Simulation summary

SnGeSiS₆ (space group Cc); DFT-r2SCAN; average distance from the S site to the atoms in its nearest-neighbour shell: 2.179 Å
In₂GaAlS₆ (space group R3); DFT-PBEsol (remark: doubtful: the result may have an error that comes from the set-up or the analysis); average distance from the S site to the atoms in its nearest-neighbour shell: 2.480 Å